Computed values

isolated neutral Ni–Hf diatomic system, lowest electronic state found, spin-unrestricted; scalar-relativistic r2SCAN (remark: spin-contaminated, so the true ground state's may differ); excess of α over β electrons at an interatomic distance of 1.1 Å: 2; excess of α over β electrons at an interatomic distance of 1.2 Å: 2; excess of α over β electrons at an interatomic distance of 1.3 Å: 2; excess of α over β electrons at an interatomic distance of 2 Å: 0.00